Ti vacancy on Si/Ti-terminated C54 TiSi2(100), ideal cut, with a the shortest axis and c the longest by r²SCAN (remark: not checked against measurements; a lower path may exist; may depend on the cell's size; may not be converged with the cell's size; this ideal face wouldn't be stable in equilibrium) => harmonic TST attempt frequency for the [0-11] hop 5.6 THz, TS imaginary frequency, magnitude, [0-11] direction 2.2 THz